Calculated properties

Formula, Space group, Case, Method, Remark, Result
CCoY, P4_2/mmc, -, HSE, -, average DOS within approximately ±0.4 eV of the Fermi level 0.214 states/eV per atom; spin polarisation in the vicinity of the Fermi level 21.71 %; maximum atom-resolved spin moment 1.855 μ_B
ScTe, P6_3/mmc, "substitutional boron on the tellurium site (site 2 of 2), 1 in 16", GGA-PBEsol, doubtful, substitution energy 2.3 eV
SiTiZr, P31m, "neutral vacancy on the silicon sublattice (next to 6 Ti and 3 Zr), 27-atom cell", r²SCAN, -, average outward movement of the atoms coordinating the defect site -0.125 angstrom; maximum atomic displacement in the host lattice 0.329 angstrom
BaPo, Fm-3m, -, GGA-PBEsol, -, computed band gap 1.3 eV
IrRh4, I4/m, "(110) slab, 8.5 Å film", r²SCAN, -, average DOS within approximately ±0.2 eV of the Fermi level 1.388 states/eV per atom
MnO8Pt3, R-3m, "two-dimensional structure, 2 layers", PBEsol+SOC, not the ground state, magnetic moment 0.2 Bohr magnetons per atom
CaScCuSe3, P21/m, "(001) surface, 16.9 Å film", HSE, -, computed band gap 1.4 eV
AlPdZr2, P4/mmm, -, HSE12s, -, average DOS within approximately ±0.2 eV of the Fermi level 0.602 states/eV per atom
BaCuK2N6O12, Fmmm, "neutral vacancy on the potassium sublattice, 44-atom cell, from the pure elements", r²SCAN, -, E_form 3.6 eV
MgAu6, P4/mmm, "neutral Au vacancy (12-fold site), 28-atom cell", r²SCAN, -, average outward movement of the atoms coordinating the defect site -0.065 angstrom; maximum atomic displacement in the host lattice 0.117 angstrom
CaRuGa2, R-3m, -, GGA-PBEsol, -, average DOS within approximately ±0.2 eV of the Fermi level 0.443 states/eV per atom; ⟨vF⟩ 5.529 10⁵ m/s; arithmetic mean of the Voigt and Reuss shear moduli 33.16 GPa; modulus of elasticity (Hill average) 86.88 GPa; elastic stiffness coefficient c11 178.5 GPa; elastic stiffness coefficient c12 75.55 GPa
Hg3Se4Sn, I-42m, "substitutional gold on the mercury site (site 2 of 2), 1 in 12", SCAN+rVV10, doubtful: it includes the strain energy of another functional's geometry, substitution energy 0.4 eV
Fe6Ga, R-3m, "(0001) slab, 11.4 Å film", GGA-PBEsol, -, magnetic moment 2.0 Bohr magnetons per atom
ZrSnGe2Si4O16, Cm, -, GGA-PBEsol, -, average volume per atom 9 Å³/atom
Fe3Sn, Pm-3m, "(111) slab, 6.5 Å film", TM, doubtful: it includes the strain energy of another functional's geometry, surface formation energy 1.7 J m-2
In2S3, Fddd, "(010) slab, 5.4 Å film", GGA-PBEsol, -, ionization potential 6.3 eV
monoclinic As2Se3, P21/c, "Pb substituting for As (site 2 of 2), 1 in 16", r2SCAN+D3(BJ), -, length of lattice vector a 4.296 angstrom; b-axis lattice constant 10.02 angstrom; c-axis length 12.85 angstrom; average distance from the dopant site to its 3 nearest neighbors 2.816 angstrom; per-atom volume change ΔV/V0 0.039 %
Br6CdCsY, P312, "(11-20) slab, 3.6 Å film", SOGGA, doubtful: it includes the strain energy of another functional's geometry, surface formation energy 0.1 J m-2
CrAl8, I4/mmm, -, r2SCAN+rVV10, -, magnetic moment 0.3 Bohr magnetons per atom
PdSSn, P2_13, "(001) slab, 9.2 Å film", GGA-PBEsol, -, electron affinity (EA) 4.6 eV
ordered Cu2Zn0.5Cd0.5GeTe4, C2, -, GGA-PBEsol, -, mean Cd–neighbor distance (4 nearest neighbors) 2.771 angstrom; mean Zn–neighbor distance (4 nearest neighbors) 2.638 angstrom
RhZn7, Fm-3m, "neutral carbon interstitial, 32-atom cell, Zn-rich", PET-OMat-S (machine-learned potential), -, E_form 2.8 eV
HfLa3Sb5, P6_3/mcm, "neutral vacancy on the antimony sublattice (7-fold site), 36-atom cell", GGA-PBEsol, -, average DOS within approximately ±0.4 eV of the Fermi level 0.347 states/eV per atom
ordered MgHf0.25Zr0.75Ni2, I4/mmm, -, GGA-PBEsol, -, ΔHf -0.3 eV atom⁻¹